Calculated properties

[r2SCAN] triclinic La3Ga3Al (space group P-1), Gd replacing La (next to 4 Al and 7 Ga), 1 in every 12 substituted (remark: doubtful): energy of substitution = -0.19 eV
[r2SCAN] Ni7Si (space group Fm-3m), Al substituting for Si, 1 in 4 (remark: doubtful): energy of substitution = 0.02 eV
[PBEsol] AlB2 (space group P-3m1), Nb substituting for Al, 1 in 18: energy of substitution = -1.76 eV
[LDA] monoclinic SnGe12Si3 (space group Pm), Al replacing Ge (site 9 of 12), 1 in every 24 substituted: energy of substitution = 0.41 eV
[r2SCAN+SOC] A15 Nb3Sn (space group Pm-3n), Ta replacing Nb, 1 in every 24 substituted (remark: doubtful: it includes the strain energy of another functional's geometry): energy of substitution = 0.16 eV
[BEEF-vdW] cubic ZrCu2Ga (space group Fm-3m), Hg replacing Ga, 1 in every 8 substituted (remark: doubtful): energy of substitution = 0.87 eV
[r2SCAN+rVV10] trigonal SiC (space group P3m1), Ge replacing C (site 1 of 5), 1 in every 35 substituted: energy of substitution = 4.57 eV
[MACE-MPA-0 (machine-learned potential)] hexagonal Zr5Si4 (space group P6_3/mcm), In replacing Si (13-fold site), 1 in every 16 substituted: energy of substitution = 1.21 eV
[r2SCAN+SOC] tetragonal Ge3Si2 (space group I-4m2), Bi replacing Si (site 1 of 2), 1 in every 20 substituted (remark: doubtful: it includes the strain energy of another functional's geometry): energy of substitution = 1.70 eV
[r2SCAN] Ca2Ru2O7 (space group I41/amd), S substituting for O (next to 4 Ca), 1 in 28 (remark: doubtful): energy of substitution = 3.74 eV
[LDA] monoclinic Ge7C (space group Pm), Ga replacing Ge (site 3 of 7), 1 in every 28 substituted (remark: doubtful: it includes the strain energy of another functional's geometry): energy of substitution = -0.08 eV
[PBEsol] orthorhombic HMnNiO3 (space group Cmc2_1), Ag replacing Mn, 1 in every 4 substituted: energy of substitution = 3.89 eV